crystal	space group	theory	Debye temperature from elastic constants [K]
SnGe3Si2N8	Pm, monoclinic	PET-OMAD-S (machine-learned potential)	570.9
Ga5As4Sb	Cm, monoclinic	MACE-MPA-0 (machine-learned potential)	271.0